compound; case; method; remark; result
In2Te3; sheet; PBE+D3(BJ); -; density of states within about 0.2 eV of the Fermi level 0.387 states/eV per atom
SnTe₂; two-dimensional (2D) nanosheet, two layers, turned 180°, Te over Te; PBE+D3(BJ); doubtful; density of states within about 0.2 eV of the Fermi level 0.465 states/eV per atom
S₂Ta; two-dimensional (2D) nanosheet, two layers, turned 180°, S over S; DFT (LDA); -; "density of states within about 0.2 eV of the Fermi level 0.736 states/eV per atom; binding energy of the two layers 0.123 J/m²"
NbS2; sheet, two layers, parallel, S over Nb; DFT (LDA); -; density of states within about 0.2 eV of the Fermi level 0.641 states/eV per atom
CrSe2; sheet; DFT (LDA); -; "density of states within about 0.2 eV of the Fermi level 0.884 states/eV per atom; spin polarisation near the Fermi level 87.79 %; largest spin moment on one atom 2.287 μB"
SSeTi; two-dimensional (2D) nanosheet, two layers, turned 180°, Se over Se; DFT (LDA); -; density of states within about 0.2 eV of the Fermi level 0.272 states/eV per atom
SeSnTe; two-dimensional (2D) nanosheet, two layers, turned 180°, Te over Se; LDA (VWN); -; density of states within about 0.2 eV of the Fermi level 0.422 states/eV per atom
GePbTe₂Tl₂; two-dimensional (2D) nanosheet, two layers, turned 180°, Te over Te; optB88-vdW; -; "density of states within about 0.2 eV of the Fermi level 0.142 states/eV per atom; binding energy of the two layers 0.208 J/m²"
SSnTe; two-dimensional (2D) nanosheet, two layers, parallel, Te over Te; optB86b-vdW; -; "density of states within about 0.2 eV of the Fermi level 0.408 states/eV per atom; binding energy of the two layers 0.363 J/m²"
Te₂Ti; two-dimensional (2D) nanosheet, two layers, parallel, Te over a deeper Te; DFT (LDA); -; "density of states within about 0.2 eV of the Fermi level 0.477 states/eV per atom; binding energy of the two layers 0.309 J/m²"
CdSeSiTe₂; two-dimensional (2D) nanosheet, two layers, parallel, Te over Si; rev-vdW-DF2; doubtful; density of states within about 0.2 eV of the Fermi level 0.384 states/eV per atom
S₂Ti; two-dimensional (2D) nanosheet, two layers, turned 180°, S over Ti; vdW-DF-cx; doubtful; density of states within about 0.2 eV of the Fermi level 0.134 states/eV per atom
Ta2SiS2; sheet, two layers, turned 180°, S over S; rev-vdW-DF2; -; density of states within about 0.2 eV of the Fermi level 0.353 states/eV per atom
SiTe₂; two-dimensional (2D) nanosheet; PBE+D3(BJ); -; density of states within about 0.2 eV of the Fermi level 0.444 states/eV per atom
InN₂P; two-dimensional (2D) nanosheet, two layers, turned 180°, N over N; PBE+D3(BJ); -; "density of states within about 0.2 eV of the Fermi level 0.212 states/eV per atom; binding energy of the two layers 0.389 J/m²"
SeTeZr; two-dimensional (2D) nanosheet, two layers, parallel, Se over Zr; DFT (LDA); -; density of states within about 0.2 eV of the Fermi level 0.260 states/eV per atom